DFT results

R-3c GaF3(10-14) on Fm-3m CaO(100) by r2SCAN+rVV10 with HSE06 band edges => band offset VBM(GaF₃) − VBM(CaO) -5.45 eV, band offset CBM(GaF₃) − CBM(CaO) -3.00 eV
F-43m SiC(100) grown on P-4m2 InGaAs₂(100) [zincblende (110)] by r2SCAN+rVV10 with HSE06 band edges => band offset VBM(SiC) − VBM(InGaAs₂) -1.35 eV, band offset CBM(SiC) − CBM(InGaAs₂) 0.315 eV
I4/mmm Sr₂TiO₄(110) grown on P-3m1 CaZn₂As₂(10-11) by r2SCAN+rVV10 with HSE06 band edges => band offset VBM(Sr₂TiO₄) − VBM(CaZn₂As₂) -3.46 eV, band offset CBM(Sr₂TiO₄) − CBM(CaZn₂As₂) -1.14 eV
Fm-3m NaI(110) on Pnma La2TiO5(001) by r2SCAN+rVV10 with HSE06 band edges => band offset VBM(NaI) − VBM(La₂TiO₅) 0.703 eV, band offset CBM(NaI) − CBM(La₂TiO₅) 0.0764 eV
Pnma Ca₂GeO₄(101) grown on P6₃/mmc MoTe₂(0001) by r2SCAN+rVV10 with HSE06 band edges => band offset VBM(Ca₂GeO₄) − VBM(MoTe₂) -1.16 eV, band offset CBM(Ca₂GeO₄) − CBM(MoTe₂) 3.08 eV
P42/mnm MnF2(110) on Fd-3m Si(110), fit 3 by r2SCAN+rVV10 with HSE06 band edges => band offset VBM(MnF₂) − VBM(Si) -2.48 eV, band offset CBM(MnF₂) − CBM(Si) 1.22 eV
P42/mnm TiO2(100) on P63/mmc SrAgP(10-14), fit 3 by r2SCAN+rVV10 with HSE06 band edges => band offset VBM(TiO₂) − VBM(SrAgP) -3.17 eV, band offset CBM(TiO₂) − CBM(SrAgP) -0.739 eV
P6₃/mmc BaAgP(10-10) grown on I-42m Cu₂HgSiTe₄(001) by r2SCAN+rVV10 with HSE06 band edges => band offset VBM(BaAgP) − VBM(Cu₂HgSiTe₄) 0.713 eV, band offset CBM(BaAgP) − CBM(Cu₂HgSiTe₄) 0.755 eV
P4₃2₁2 SiO₂(100) grown on R-3m Sb₂Te₃(0001) by r2SCAN+rVV10 with HSE06 band edges => band offset VBM(SiO₂) − VBM(Sb₂Te₃) -3.59 eV, band offset CBM(SiO₂) − CBM(Sb₂Te₃) 3.79 eV
Pmc21 AlInN2(010) [wurtzite (10-10)] on P63mc AlN(11-20) by r2SCAN+rVV10 with HSE06 band edges => band offset VBM(AlInN₂) − VBM(AlN) 0.941 eV, band offset CBM(AlInN₂) − CBM(AlN) -2.19 eV
P63/mmc InSe(0001) on R-3m RbHoS2(0001) by r2SCAN+rVV10 with HSE06 band edges (remark: 4f levels left out) => band offset VBM(InSe) − VBM(RbHoS₂) -1.29 eV, band offset CBM(InSe) − CBM(RbHoS₂) -3.32 eV
P63/mmc WS2(0001) on F-43m ZnS(110) by r2SCAN+rVV10 with HSE06 band edges => band offset VBM(WS₂) − VBM(ZnS) 1.45 eV, band offset CBM(WS₂) − CBM(ZnS) -0.446 eV